rutile SnO2 (space group P42/mnm), Al on Sn's site next to Zn on Sn's site, charge -2, spin 1/2, about Cs symmetry, nucleus: Sn with 6 O at 1.99 to 2.12 Å, 3.67 Å from the atom with the most spin
functional: DD-PBE0 on HSE06 geometries
remark: the isotropic part lacks core polarization
isotropic ¹¹⁹Sn hyperfine coupling a: 11.9 MHz
axial ¹¹⁹Sn hyperfine coupling b (A∥ = a + 2b): -0.46 MHz